Calculated properties

Compound & Case & Functional & Remark & E(+2/+1) − E$_{V}$, with E$_{V}$ of GaN [eV] & E(+1/0) − E$_{V}$, with E$_{V}$ of GaN [eV] \\
\hline
N vacancy plus F close to the interface between Si$_{3}$N$_{4}$ and a polar face of GaN & Si$_{3}$N$_{4}$/GaN interface 2, nitrogen-polar (000-1) orientation of the GaN, 6.0 Å into the GaN & TASK & one site in one model; a metastable level in HSE06; the same calculation in HSE06 missed its lab check & 2.69 & 1.95 \\